Computed values

1. CsCeCuI6 (space group C2): r2SCAN+rVV10 mean Bader charge (Cs) 0.84 e, mean Bader charge (Ce) 1.85 e, mean Bader charge (Cu) 0.41 e, mean Bader charge (I) -0.52 e